Simulation summary

Within DFT-r2SCAN, HoAgTeS (space group P3m1) is found to have an electronic part of the relative permittivity at the r²SCAN level of 7.68.
the strontium tin selenide SrSn3Se4 (space group Pm) was studied in DFT-r2SCAN, where its electronic part of the relative permittivity at the r²SCAN level equals 12.63.
the barium lead oxide BaPb3O4 (space group P-62c) was studied in DFT-r2SCAN, where its electronic part of the relative permittivity at the r²SCAN level equals 5.28.
Li3TlNb8O22 (space group P1) was studied in DFT-r2SCAN, where its electronic part of the relative permittivity at the r²SCAN level equals 5.44.
Within DFT-r2SCAN, wurtsalt ZnZrN2 is found to have an electronic part of the relative permittivity at the r²SCAN level of 7.95.
Within DFT-r2SCAN, MgSb4Te7 (space group P-3m1) is found to have an electronic part of the relative permittivity at the r²SCAN level of 23.13.
the gallium telluride Ga2Te5 (space group I4/m) was studied in DFT-r2SCAN, where its electronic part of the relative permittivity at the r²SCAN level equals 13.10.
CuBC4N4 (space group P-43m) was studied in DFT-r2SCAN, where its electronic part of the relative permittivity at the r²SCAN level equals 3.14.